Simulation summary

* SiBr<sub>3</sub>Cl(ads) → SiBr<sub>3</sub>(ads) + Cl(ads) on Si-terminated Mo<sub>3</sub>Si(110): r2SCAN+rVV10//rev-vdW-DF2 (remark: not checked against measurements) reaction energy (each species adsorbed separately) -1.25 eV
* CH<sub>3</sub>NH* → CH<sub>3</sub>* + NH* on Mo(111): r2SCAN+rVV10//rev-vdW-DF2 (remark: not checked against measurements) reaction energy (each species adsorbed separately) -0.66 eV
* L1₂-ordered Pt<sub>3</sub>Ag: DFT (r2SCAN) (remark: not checked against measurements) share of the projected density of states at the Fermi level (Pt s orbitals) 7 %, share of the projected density of states at the Fermi level (Pt p orbitals) 3 %, share of the projected density of states at the Fermi level (Pt d orbitals) 84 %, share of the projected density of states at the Fermi level (Ag s orbitals) 2 %, share of the projected density of states at the Fermi level (Ag d orbitals) 4 %
* transition state 1 in the aqueous-phase Hf–O scission of the HfO<sub>2</sub> model cluster Hf(OH)<sub>3</sub>-OHf(OH)<sub>3</sub> by H<sub>2</sub>SO<sub>4</sub>, 3 further explicit waters, etchant at 1 mol/L, its parts already together, a path on which the metal first binds the new group; at this point: Hf-O forms: B3LYP-D4/C-PCM Hf-O distance (bond to the leaving group) 2.131 Å, magnitude of the imaginary frequency 64 cm-1, Hf-O distance (forming bond) 3.283 Å, angle between the forming bond and the bond to the leaving group 67 degrees
* Cl_Nb defect 1.2 Å beneath the Si-terminated (10-12) surface of NbSi<sub>2</sub>, Cl moves off-site on relaxation: r2SCAN+rVV10 on rescaled rev-vdW-DF2 geometries (remark: the same calculation in rev-vdW-DF2 missed its lab check on pure metals; a host atom moved far off its site; metastable, as the impurity lies lower away from the site) substitution energy (Cl taken from gaseous HCl minus ½ H2, Nb returned to solid Nb) 2.00 eV, segregation energy (from the like site 4.1 Å deep, negative if this site is favored) -4.06 eV
* rhombohedral YOF, B-for-F substitution (B<sub>F</sub>): hybrid DFT (HSE06) (remark: a charge may not be stable; the carriers may be the host's own) lowest stable charge -4 e
* clean Cu(111), surface Cu atom (bonded to H and 9 Cu; level with the adsorbate-free surface's top heavy atom; one of 2 alike) beside reacted AlH3(NMe3) (split into C3H11AlN (on Cu) and H (on Cu)), surface coverage 1.14 nm⁻²: r2SCAN ΔSCF on r2SCAN+rVV10 geometries (remark: its lab check passed, but had no case like this; other products may be lower) core-level Cu 2p3/2 binding energy (from the Fermi level, calibrated to one measured line) 932.73 eV, core-level Cu 2p3/2 binding-energy shift (relative to the substrate's own line) -0.08 eV, initial-state part of the Cu 2p3/2 shift (relative to the substrate's own line) -0.17 eV, final-state (screening) part of the Cu 2p3/2 shift (relative to the substrate's own line) 0.09 eV
* Si+Ce co-substituted ZrO<sub>2</sub> with the tetragonal P42/nmc structure (cation-site fractions: 6.25% Si, 6.25% Ce), zero external stress, random alloy modelled by one Zr<sub>28</sub>Si<sub>2</sub>Ce<sub>2</sub>O<sub>64</sub> SQS: DFT (PBEsol) (remark: not checked against measurements) shortest edge of the pseudocubic cell 5.087 Å, middle edge of the pseudocubic cell 5.115 Å, longest edge of the pseudocubic cell 5.117 Å
* Hf in place of one Al atom 4.0 Å below the Al-terminated Al3Ta(110) surface: rev-vdW-DF2 height of Hf above the clean surface's top atoms -3.89 Å, displacement of Hf from the lattice site 0.08 Å, distance from Hf to the nearest Ta 2.82 Å, distance from Hf to the nearest Al 2.86 Å, Bader charge of Hf 0.69 e, largest displacement of a host atom 0.22 Å
* Ir_ad on fcc Ir(331), bulk-truncated surface, enlarged supercell with 180 sites: DFT (PBEsol) (remark: the same calculation in r2SCAN missed its lab check) migration barrier (along [-110]) 1.12 eV, migration barrier (across [-110]) 1.70 eV
* B<sub>4</sub>C [Cm], N-for-C substitution (N<sub>C</sub>), 2a site, CN = 4 (B), d<sub>avg</sub> = 1.56 Å: hybrid DFT (HSE06) distance from the N atom to its nearest neighbour, B (charge +1) 1.39 Å, displacement of the N atom from the lattice site (charge +1) 0.02 Å, distance from the N atom to its nearest neighbour, B (charge -1) 1.41 Å, displacement of the N atom from the lattice site (charge -1) 0.63 Å
* Li-P co-doped wurtzite AlN with 16.7% Li and 16.7% P on the cation sites, zero external stress, random alloy modelled by one Al<sub>32</sub>Li<sub>8</sub>P<sub>8</sub>N<sub>48</sub> SQS: r2SCAN+rVV10 mean Born effective charge of Al (perpendicular to c) 2.62 e, mean Born effective charge of Al (along c) 2.77 e, mean Born effective charge of Li (perpendicular to c) 0.92 e, mean Born effective charge of Li (along c) 0.99 e, mean Born effective charge of P (perpendicular to c) 3.52 e, mean Born effective charge of P (along c) 3.49 e
* zinc-blende Si<sub>0.5</sub>Ge<sub>0.5</sub>, interstitial C atom (C<sub>i</sub>), atomically ordered alloy, net magnetization 1 μB/cell (q = +1), 0 μB/cell (q = 0): hybrid DFT (HSE06) (remark: such barriers missed their lab check, and real ones can be far lower) classical capture barrier from the configuration-coordinate curves (electron capture at charge +1) 1.16 eV, Marcus capture barrier (electron capture at charge +1) 1.21 eV, classical capture barrier from the configuration-coordinate curves (hole capture at charge 0) 0.07 eV, Marcus capture barrier (hole capture at charge 0) 0.06 eV
* β-Si<sub>3</sub>N<sub>4</sub>(10-10) with 4.5 × 10¹⁴ Cl atoms/cm² adsorbed on the previously clean surface, surface unit cell of 1.32 nm²: r2SCAN+rVV10 (remark: a rebuilt layer, which a real surface needn't reach) shift of the vacuum level from the unmodified surface (against the potential deep in the slab) 0.20 eV
* vacancy-compensated ZrO<sub>2</sub>:Sr (space group Pca21, 6.25 at.% Sr on a cation basis, 3.12% of O sites empty, dopants filling neighboring cation planes ⊥ c in turn), supercell of Zr<sub>30</sub>Sr<sub>2</sub>O<sub>62</sub>, σ<sub>ij</sub> = 0 for all components: DFT (PBEsol) (remark: not checked against measurements) lattice constant a 5.259 Å, lattice constant b 5.076 Å, lattice constant c 5.121 Å
* clean monoclinic WO<sub>3</sub>(001) surface, ligand transfer O* + NbF5 → O-NbF4* + F*, which hands F to a top W atom (originally bonded to 5 O), surface unit cell of 1.08 nm²: ωB97M-V//r2SCAN+rVV10 (remark: not checked against measurements) adsorption energy before reaction (negative if bound) -1.56 eV, reaction energy (from the separated reactants to the product, at the best site found) -1.04 eV
* amorphous 2:1:3 indium-gallium-zinc oxide, Zn atom (bonded to 4 O; to 3 O without the defect; 2.22 Å from the defect) at an O vacancy (charge +2; the missing O was bonded to 1 In and 2 Zn; nearest metals Zn at 2.2 Å, Zn at 2.3 Å, In at 2.4 Å, Zn at 3.1 Å and In at 3.1 Å): DFT (r2SCAN) (remark: not checked against measurements; a learned potential made the glass; without the cell's charged background, about 0.2 eV higher per unit of positive charge; with the core hole its sign may differ) initial-state Zn 1s binding-energy shift (relative to its element's mean in the defect-free film) 0.55 eV, initial-state Zn 1s binding-energy shift (relative to the same atom without the defect) -0.70 eV
* aqueous species Fe(OH)<sub>2</sub>(H<sub>2</sub>O)<sub>4</sub>⁺, distorted octahedral, sextet: B3LYP-D4/C-PCM with no outer waters O-H bond length of the most positive H 0.972 Å, zero-point energy 323.4 kJ/mol, coordination number of Fe 6
* free-standing (112) slab of tetragonal (P42/nmc) HfO<sub>2</sub> with 8 cation layers, hkl in the 3.6 × 3.6 × 5.2 Å cell setting, NH-for-O substitution at 3 per 36 Å² on each face: one-shot HSE06 on r2SCAN+rVV10 orbitals and geometries (remark: not checked against measurements; sensitive to the arrangement of H; the k-mesh can miss a band edge) electron affinity (from the bulk band edge, mean of both faces) -0.12 eV
* a-SiCN:H with 39 at.% H (modeled as Si<sub>36</sub>N<sub>22</sub>C<sub>28</sub>H<sub>54</sub>), reaction Si-C + H2 → Si-H + H-C of one molecule with one Si-C bond, at one 1.92 Å bond picked as typical, with the attacked Si bonded to 2 N and 2 C, and the leaving C to 4 Si at angles of 98°, 106° and 108° to the bond, at the transition state: r2SCAN+rVV10 (remark: the glass is a bond-switching model; other bonds change too) imaginary wavenumber with the rest of the glass held still 1081 cm-1, distance from the attacked Si to the leaving C 2.51 Å, distance from the attacked Si to the molecule's attacking H 1.65 Å, distance from the molecule's attacking H to the transferred H 1.01 Å, distance from the leaving C to the transferred H 1.37 Å
* the gas-phase ion-pair formation e⁻ + SbCl2I → SbClI⁺ + Cl⁻ + e⁻: CCSD(T)//ωB97X-D3(BJ) (remark: not checked against measurements) thermochemical threshold energy at 0 K 7.72 eV
* wurtzite CdS, interstitial Mo atom (Mo<sub>i</sub>): DD-RSH-CAM (remark: a lower state may be missing; this method missed its lab check on levels) emission width at 300 K (hole capture at charge +2) 0.54 eV
* amorphous 1:3:6 indium-gallium-zinc oxide, O atom (bonded to 2 Ga and 2 Zn at 1.89 to 2.15 Å), quenched sample no. 1, free of defects: DFT (r2SCAN) (remark: such values missed their lab check; a learned potential made the glass) quadrupole coupling C_Q of ¹⁷O -2.02 MHz, field-gradient asymmetry η 0.79
* H-terminated Si(110), reaction SiH3(g) + H* → SiH4(g) (abstraction by a radical) at a surface Si atom, surface cell area 1.25 nm²: HSE06-D3(BJ)//r2SCAN+rVV10 with a ωB97M-V cluster correction (remark: r2SCAN+rVV10 missed its lab check on barriers; no saddle was found; the barrier from the intact adsorbed state is unknown) overall barrier (largest rise from any state to a later one, desorption included) 0.20 eV
* missing N atom near the SiO<sub>2</sub>-on-Si<sub>3</sub>N<sub>4</sub> interface, site in the amorphous Si<sub>3</sub>N<sub>4</sub> film, 1.1 Å off interface 2, CN = 3 (Si): TASK (remark: one site in one model; the defect moves or rebonds away from this site; the same calculation in HSE06 missed its lab check) transition level above valence band of amorphous Si3N4 (+1/0) 1.92 eV, transition level above valence band of amorphous Si3N4 (0/-1) 2.34 eV
* N vacancy near the interface of Si<sub>3</sub>N<sub>4</sub> on the polar faces of GaN, 3.9 Å into the GaN from interface 1, the Ga face, (0001), of GaN against Si3N4, total charge +2, reaction: H in the N vacancy → the vacancy + H on a nearby anion: hybrid DFT (HSE06) (remark: one path at one site in one model; the products have a lower arrangement; not checked against measurements) reaction energy (final less initial state) 1.16 eV
* gaseous FeCl(CO)4, name: tetracarbonylchloroiron: PBE0-D3(BJ)//ωB97X-D3(BJ) (remark: not checked against measurements; the double hybrid and the other functionals disagree) vertical electron affinity 1.69 eV, adiabatic electron affinity 2.48 eV, anion vertical detachment energy 3.36 eV
* neutral Ne atom interacting with a neutral Sn atom in vacuum, ΔE = E<sub>pair</sub> − ΣE_atom, lowest electronic state identified: scalar-relativistic MP2 (remark: not checked against measurements) interaction energy (0.5 Å apart) 989.4 eV, interaction energy (0.6 Å apart) 559.9 eV, interaction energy (0.7 Å apart) 337.9 eV, interaction energy (0.8 Å apart) 215.7 eV, interaction energy (0.9 Å apart) 140.9 eV, interaction energy (1 Å apart) 88.96 eV
* InGaZnO<sub>4</sub> [P2/m], oxygen–gallium divacancy (V<sub>O</sub>–V<sub>Ga</sub>), Ga and Zn ordered in rows, charge -1, on the O site with 2 Ga at 1.88 to 2.15 Å and 2 Zn at 1.97 Å, atom: O with 1 Ga at 1.79 Å and 2 Zn at 1.88 to 2.02 Å, 2.2 Å from the defect: r2SCAN ΔSCF (remark: such values missed their lab check) core-level O 1s binding-energy shift (relative to the same site in the perfect crystal) -1.64 eV, core-level O 1s binding-energy shift (relative to the mean over O's sites in the perfect crystal) -1.37 eV, initial-state part of the O 1s shift (relative to the same site in the perfect crystal) -1.66 eV, final-state (screening) part of the O 1s shift (relative to the same site in the perfect crystal) 0.02 eV
* Zr<sub>2</sub>Si [I4/mcm], native Zr interstitial (Zr<sub>i</sub>): PBEsol + transition-state theory with r2SCAN vibrations (remark: the same calculation in r2SCAN missed its lab check on diffusion in compounds; a lower path may exist) log10 of the defect's own diffusion coefficient in cm²/s at 300 °C (in the basal plane) -4.6
* the transition state of the gas-phase protolysis SiH(CH3)3 + HCOOH → Si(CH3)3(OCHO) + H2, singlet path: ωB97X-D3(BJ) Si-H distance (breaking bond) 1.74 Å, Si-H Mayer bond order (breaking bond) 0.42, H-O distance (breaking bond) 1.34 Å, H-O Mayer bond order (breaking bond) 0.31, Si-O distance (forming bond) 1.99 Å, Si-O Mayer bond order (forming bond) 0.61
* neutral F atom interacting with a neutral As atom in vacuum, ΔE = E<sub>pair</sub> − ΣE_atom, lowest electronic state identified: scalar-relativistic Hartree-Fock (remark: not checked against measurements) interaction energy (0.15 Å apart) 9936.1 eV, interaction energy (0.2 Å apart) 5704.1 eV, interaction energy (0.25 Å apart) 3660.6 eV, interaction energy (0.3 Å apart) 2423.9 eV, interaction energy (0.35 Å apart) 1640.2 eV, interaction energy (0.4 Å apart) 1143.9 eV